First-principles data

Task: estimate the DFT-HSE06 result for trigonal Y<sub>3</sub>GaN<sub>4</sub> (space group P3m1, trigonal).
Answer: computed band gap 1.73 eV